learned potential, on a structure that it relaxed and DFT didn't predicts that Hf$_2$Ti$_3$Ni$_2$Os$_3$(001) surface (#51) has a H adsorption energy from a machine-learned potential (geometry optimized with that potential, not DFT) of -0.81 eV.